DFT results

HSE06 hybrid DFT predicts that V_O defect in the interface region of a-Al2O3 on a-InGa3Zn2O8 (2-coordinated site (all Al) in amorphous Al2O3, 1.9 Å away from interface 2) (remark: one site in one model; one charge is only metastable; not converged with the cell's size; a lower structure may be missing; this method missed its lab check) has a +2/+1 CTL referenced to the VBM of amorphous InGa3Zn2O8 of 4.59 eV, an Ec − E(+2/+1), amorphous InGa3Zn2O8 of -1.72 eV, a +2/+1 CTL referenced to the VBM of amorphous Al2O3 of 4.24 eV, an Ec − E(+2/+1), amorphous Al2O3 of 1.19 eV, a +2/0 CTL referenced to the VBM of amorphous InGa3Zn2O8 of 3.88 eV and an Ec − E(+2/0), amorphous InGa3Zn2O8 of -1.02 eV. TASK predicts that V_O defect in the interface region of a-HfO2 on a-InGa3Zn2O8 (6.3 Å into the a-InGa3Zn2O8 from interface 1) (remark: one site in one model; a nearby site is lower; a lower state of another sort isn't counted; a lower structure may be missing; the same calculation in HSE06 missed its lab check) has a +2/0 CTL referenced to the VBM of amorphous InGa3Zn2O8 of 1.38 eV.